{"formula": "Br loss from SnFBr₃⁺ to give SnFBr₂⁺ in the gas phase", "xc": "ωB97M-V//ωB97X-D3(BJ)", "remark": "not checked against measurements", "ΔE_diss(0 K) [eV]": 0.97}
{"formula": "dissociation of adsorbed SiHCl into adsorbed SiH and Cl on Cu(111)", "xc": "rev-vdW-DF2", "breaking Si-Cl bond distance at the TS [angstrom]": 2.67, "transition-state imaginary-mode wavenumber with immobile slab atoms, sign dropped [cm^-1]": 104, "net Bader charge on the adsorbate in the activated complex [e]": -0.12, "ZPE correction to the forward barrier [eV]": -0.03}
{"formula": "the gas-phase reaction Hf(MeCp)2Me(OMe) + H2O → Hf(MeCp)2(OH)(OMe) + CH4", "xc": "PBE0-D3(BJ)", "imaginary frequency of the transition state (absolute value) [cm^-1]": 1013, "transition-state O-H bond length (bond being broken) [angstrom]": 1.182, "transition-state Hf-C bond length (bond being broken) [angstrom]": 2.501, "dTS(C-H), forming bond [angstrom]": 1.425, "dTS(Hf-O), forming bond [angstrom]": 2.325}
{"formula": "gas-phase electron-impact dissociative ionization TiH₂F + e⁻ → F⁺ + TiH₂ + 2e⁻", "xc": "B2GP-PLYP-D3(BJ)//ωB97X-D3(BJ)", "remark": "not checked against measurements", "reaction threshold energy from thermochemistry at 0 K [eV]": 23.68}
{"formula": "HfO2/SiO2 on Si(001) (model 2)", "case": "Si dangling bond (backed by three Si) (charge 0; spin moment 1 μB; 0.6 Å into the Si from the Si/SiO2 interface at the channel's lower face; nearest its centre are Si at 0.0 Å, Si at 2.3 Å and Si at 2.3 Å) in a stack", "xc": "PBEsol on HSE06 geometries", "remark": "atoms' shifts narrowly missed their lab check; one small model of the interface", "O 1s ΔBE due to the defect (initial state, single atom, r = 4.2 Å from the defect centre) [eV]": 0.00}
{"formula": "substitutional N at the O site in amorphous In₂O₃", "case": "O site, originally CN = 3 with r(O–In) = 2.07, 2.08, 2.14 Å", "xc": "HISS", "remark": "a learned potential made the glass; not checked against measurements, and a related check on crystals missed; a single hole may be bound too weakly; one site in one model", "effective U parameter (correlation energy) [eV]": 0.87}
{"formula": "gaseous Fe(CO)4(CNMe)", "case": "CNMe: methyl isocyanide", "xc": "PBE0-D3(BJ)", "dipole moment of the molecule, μ [D]": 5.61, "highest occupied molecular orbital (HOMO) energy [eV]": -6.53, "computed energy difference between the LUMO and the HOMO [eV]": 5.97, "zero-point vibrational correction [kJ mol⁻¹]": 217.5, "entropy at 298 K and standard pressure [J/(mol K)]": 491, "harmonic frequency of the strongest IR band [cm^-1]": 2079}
{"formula": "H interstitial in 3:1:2 (In:Ga:Zn) amorphous In-Ga-Zn oxide", "case": "168-atom model no. 4, EF = E_CBM, chemical potential from ½H₂", "xc": "r2SCAN meta-GGA", "remark": "a learned potential made the glass; not checked against measurements; the trap may ionise in a larger cell; includes a lasting rearrangement of the glass", "formation energy E_f at the most favorable site for OH with two neighboring trapped electrons at charge -1 [eV]": 0.46}
{"formula": "an adlayer of atomic Si on Co/Si-terminated CoSi2(110)", "case": "1.21 nm² cell", "xc": "r2SCAN+rVV10//rev-vdW-DF2", "remark": "not checked against measurements; lies above a mixture of thinner and denser layers in rev-vdW-DF2", "average formation energy per adsorbate at a coverage of 2.5 nm⁻², relative to gas-phase SiH₄ and H₂ [eV]": -0.28, "average formation energy per adsorbate at a coverage of 4.9 nm⁻², relative to gas-phase SiH₄ and H₂ [eV]": -0.32, "average formation energy per adsorbate at a coverage of 7.4 nm⁻², relative to gas-phase SiH₄ and H₂ [eV]": -0.27, "average formation energy per adsorbate at a coverage of 9.9 nm⁻², relative to gas-phase SiH₄ and H₂ [eV]": -0.30}
{"formula": "β-Si₃N₄(0001) bearing 6.0 NH₂ groups and 6.0 NH groups per nm²", "case": "reaction Hf-N-H* + Ti(NMe2)4 → Hf-N-Ti(NMe2)3* + HNMe2 (next cycle's ligand exchange; following N-H* + HfCl4 → N-HfCl3* + HCl and then N-HfCl3* + NH3 → N-HfCl2(NH2)* + HCl and then N-HfCl2(NH2)* + NH3 → N-HfCl(NH2)2* + HCl and then N-HfCl(NH2)2* + NH3 → N-Hf(NH2)3* + HCl; the grafted Hf is bonded to one N and two NH2 of the surface), surface cell area 1.50 nm²", "xc": "r2SCAN+rVV10", "remark": "not checked against measurements", "ΔE_ads before reaction (negative if bound) [eV]": -0.83, "energy of the separated products relative to the separated reactants [eV]": -0.41, "best-site reaction energy including product desorption, from separated reactants to separated products (best of the sites found) [eV]": -0.74, "energy of reaction from isolated reactants to adsorbed products, before any product desorbs [eV]": -0.91, "energy of desorption of the gaseous product [eV]": 0.50}
{"formula": "zinc-blende-type Al₀.₈₃Sc₀.₁₇N alloyed with In at a cation fraction of 12.5%", "case": "no applied stress, one SQS realization with cell contents Al₃₄Sc₈In₆N₄₈", "xc": "r2SCAN+rVV10", "remark": "not checked against measurements", "unit-cell edge length a [angstrom]": 4.522}
{"formula": "the product complex of the gas-phase abstraction RuOF4 + CH3 → RuOF3 + CH3F", "case": "doublet", "xc": "PW6B95-D3(BJ)//ωB97X-D3(BJ)", "remark": "not checked against measurements", "H − H(separated reactants) at 298 K [kJ mol⁻¹]": -241.8}
{"formula": "gaseous HfF3(NH3)⁻", "case": "singlet, anion of: amminetrifluorohafnium", "xc": "ωB97X-D3(BJ)", "widest F–Hf–N angle [degrees]": 179}
{"formula": "H-covered Si(001)-2×1 with unrebonded SB steps", "case": "reaction AsH3(g) + H* → AsH2* + H2(g) (exchange with a surface group; the two bonds swap partners) at a surface Si atom at a step's edge, 4.73 nm² cell", "xc": "transition-state theory on r2SCAN+rVV10", "remark": "not checked against measurements", "log10 of the reaction rate per free site in s⁻¹ from the gas at 1 Torr and 400 °C": -10.8, "log10 of the reaction rate per free site in s⁻¹ from the gas at 1 Torr and 600 °C": -7.6, "log10 of the reaction rate per free site in s⁻¹ from the gas at 1 Torr and 800 °C": -5.5, "log10 of the reaction rate per free site in s⁻¹ from the gas at 1 Torr and 1000 °C": -4.1, "common logarithm of the rate constant in s⁻¹ for the adsorbed reactant to cross the barrier at 400 °C": -2.7}
{"formula": "the aqueous cleavage of the Si-O bond of Si(OH)3-OSi(OH)3 (a cluster model of SiO2) by OH⁻", "case": "6 further explicit waters, etchant at 1 mol/L, associative path", "xc": "PBE0-D3(BJ)/SMD//B3LYP-D4", "remark": "this method missed its lab check; the change with temperature is unreliable", "log10 of the reaction rate per bond in 1/s from the Eyring equation at 80 °C with 1 M etchant": 3.0}
{"formula": "bare amorphous InGaZnO4", "case": "C atom (bonded to 3 H and Al; one of 2 alike) of intact adsorbed AlMe2Cl, coverage 0.86 per nm²", "xc": "r2SCAN on r2SCAN+rVV10 geometries", "remark": "one small patch, and a learned potential made the glass; at best metastable, as a reacted form is lower", "ground-state Bader charge of C [e]": -0.66, "QTAIM charge of C in the presence of the core hole, including the hole's charge [e]": -1.35, "ΔN_Bader of the adsorbate (core-hole state minus ground state, overestimates charge transfer)": 0.11, "spread of initial-state C 1s binding-energy shifts over like sites (maximum minus minimum) [eV]": 0.07}
{"formula": "Mo (110), bare", "case": "reaction [C2H5S]* + MoCl5 → Cl* + [C2H5S]MoCl4 at a full inhibitor layer of ethanethiol (bound by EtSH → C2H5S* + ½ H2; 5.9 per nm²), 1.54 nm² surface unit cell", "xc": "optB88-vdW//r2SCAN+rVV10", "remark": "not checked against measurements; from a constrained structure, not a true saddle; the products lie above the transition state; the top may be a constrained point on the way into the layer", "transition-state energy referenced to the reactants at infinite separation [eV]": -0.78}
{"formula": "gas-phase electron-impact dissociative ionization (SiH₃)₂O + e⁻ → H⁺ + SiH₂(OSiH₃) + 2e⁻", "xc": "ωB97M-V//ωB97X-D3(BJ)", "remark": "not checked against measurements", "reaction threshold energy from thermochemistry at 0 K [eV]": 17.42}
{"formula": "α-cristobalite SiO2(101) with 4.9 single silanols per nm²", "case": "C atom (in a molecule with no bond to the surface; bonded to H and 2 O) of intact adsorbed HCOOH, coverage 0.61 per nm²", "xc": "r2SCAN on r2SCAN+rVV10 geometries", "ground-state Bader charge of C [e]": 1.67}
{"formula": "the reaction CCHC(O)CHC* → CCHCO* + CHC* on Ru(0001)", "xc": "r2SCAN+rVV10//rev-vdW-DF2", "remark": "the same calculation in rev-vdW-DF2 missed its lab check", "activation barrier relative to the adsorbed reactant [eV]": 1.17}
{"formula": "wurtzite gallium nitride", "sg": "P6₃mc", "case": "interstitial Ti (Tiᵢ), net spin moment: 1 μB for charge +3, 2 μB for charge +2", "xc": "r2SCAN meta-GGA", "generalized coordinate change ΔQ, charge states +3/+2 [amu^½ Å]": 6.91, "largest atomic displacement between the +3 and +2 charge states [angstrom]": 0.68}
{"formula": "Ta(HN(CH3)2)(N(CH3)2)3N adsorbed on N-terminated ε-TaN(10-11)", "xc": "RPBE//rev-vdW-DF2", "remark": "the same calculation in rev-vdW-DF2 missed its lab check", "reaction energy to form it from solid tantalum and gaseous CH₄, NH₃ and H₂ [eV]": 7.28}
{"formula": "HfCl₄ on fluorinated α-Al₂O₃(0001) with 15.3 bridging F/nm²", "case": "coverage 0.73 × 10¹⁴ cm⁻², molecular state", "xc": "r2SCAN+rVV10", "Bader charge on the adsorbate (net, positive for electron loss) [e]": 0.03, "adsorption-induced vacuum level shift [eV]": 0.05}
{"formula": "an O vacancy near the interface of amorphous Al2O3 on amorphous InGa3Zn2O8", "case": "4.0 Å into the amorphous Al2O3 from interface 2, at a site bonded to 3 Al", "xc": "HSE06 hybrid DFT", "remark": "one site in one model; a metastable level; this method missed its lab check", "(+1/0) charge transition level above the VBM of amorphous InGa₃Zn₂O₈ [eV]": 2.79, "trap depth below the conduction band of amorphous InGa₃Zn₂O₈, +1/0 transition [eV]": 0.07, "(+1/0) charge transition level above the VBM of amorphous Al₂O₃ [eV]": 2.48, "trap depth below the conduction band of amorphous Al₂O₃, +1/0 transition [eV]": 2.96}
{"formula": "nickel monosilicide", "sg": "Pnma", "case": "free-standing (010) nanofilm (thickness 1.17 nm), slab of 7 atomic layers, ordered F adlayer (3.5 atoms/nm²) on the top surface, 300 K, transport along [001]", "xc": "RPBE on rescaled r2SCAN geometries", "remark": "not checked against measurements", "Sharvin conductance per unit width with EF shifted by -0.2 eV [G₀/nm]": 5.78, "Sharvin conductance per unit width with EF shifted by -0.1 eV [G₀/nm]": 5.98, "Sharvin conductance per unit width with EF shifted by +0.1 eV [G₀/nm]": 6.14, "Sharvin conductance per unit width with EF shifted by +0.2 eV [G₀/nm]": 5.28}
{"formula": "hydroxylated m-HfO₂(001) (7.6 bridging OH nm⁻²)", "case": "reaction O-H* + MoO2Cl2 → O-MoO2Cl* + HCl (first ligand exchange), surface cell area 1.06 nm²", "xc": "transition-state theory on RPBE//r2SCAN+rVV10", "remark": "r2SCAN+rVV10 missed its lab check on barriers; a lower path may exist", "log10 of the reaction rate per free site in s⁻¹ from the gas at 1 Torr and 400 °C": -7.7, "common logarithm of the rate constant in s⁻¹ for the adsorbed reactant to cross the barrier at 100 °C": -3.7, "common logarithm of the rate constant in s⁻¹ for the adsorbed reactant to cross the barrier at 200 °C": 0.1, "common logarithm of the rate constant in s⁻¹ for the adsorbed reactant to cross the barrier at 300 °C": 2.5, "common logarithm of the rate constant in s⁻¹ for the adsorbed reactant to cross the barrier at 400 °C": 4.2}
{"formula": "atomic chlorine overlayer on the silicon-terminated (210) face of HfSi (unit cell with b < c < a)", "case": "1.07 nm² surface supercell", "xc": "optB88-vdW//rev-vdW-DF2", "remark": "not checked against measurements; at best metastable in rev-vdW-DF2; may be far too high, as forms that rebuild the surface were set aside", "mean energy of formation per adsorbate from Cl₂(g) at 13.1 per nm² [eV]": -1.44}
{"formula": "unsupported 6-cation-layer (101) slab cleaved from ferroelectric o-Hf₀.₅Zr₀.₅O₂ (Pca21)", "case": "polarization along the c axis, alternating Hf/Zr layers, OH⁻ added to the positive side and H⁺ to the negative side, 1 of each per 37 Å² surface cell", "xc": "HSE06 on r2SCAN+rVV10 geometries", "remark": "not checked against measurements; sensitive to the arrangement of H", "vacuum level offset ΔE_vac (positive polar face minus negative polar face) [eV]": 0.09, "ionisation energy minus that of the adsorbate-free film (taken from the bulk valence band edge, mean of both sides) [eV]": -0.78}
{"formula": "tetragonal PbTiO3", "sg": "P4mm", "case": "Hf on Pb's site, in the growth that favours it most, with chemical potentials relative to the elements of -6.02 eV for Hf and 0 eV for Pb", "xc": "r2SCAN with HSE06 band edges", "remark": "not checked against measurements", "charge-state +2 formation energy (EF at the VB maximum) [eV]": -2.48, "charge-state +1 formation energy (EF at the VB maximum) [eV]": 0.31, "energy of defect formation with the Fermi level at the gap centre [eV]": 0.58}
{"formula": "substitutional Fe on the Mo site with an adjacent H adatom in freestanding single-layer 2H-MoS₂", "xc": "HSE06 hybrid DFT", "remark": "a hybrid suits the metal reservoir poorly; a lower bound, as the guest's own compounds aren't counted; not checked against measurements", "defect formation energy (DFE) for charge state 0 (Mo-rich, Fe source: bcc Fe, H source: H₂ gas) [eV]": 3.85, "defect formation energy (DFE) for charge state 0 (S-rich, Fe source: bcc Fe, H source: H₂ gas) [eV]": 0.93}
{"formula": "amorphous HfO2 on monolayer WSe2", "case": "Hf atom (bonded to 5 O at 1.96 to 2.18 Å; 1.6 Å into the amorphous HfO2 from the interface) in a stack", "xc": "HSE06 on HSE06+D3(BJ) geometries", "remark": "one small model of the interface", "ground-state Hf partial charge from intrinsic atomic orbitals [e]": 1.53}
{"formula": "CH₄ on Co/Si-terminated CoSi(100)", "xc": "detailed balance with unit sticking on rev-vdW-DF2", "remark": "this method missed its lab check on binding energies", "log10 of the rate constant for desorption in s⁻¹ at 200 °C": 11.5, "log10 of the rate constant for desorption in s⁻¹ at 300 °C": 11.8, "log10 of the rate constant for desorption in s⁻¹ at 400 °C": 11.9}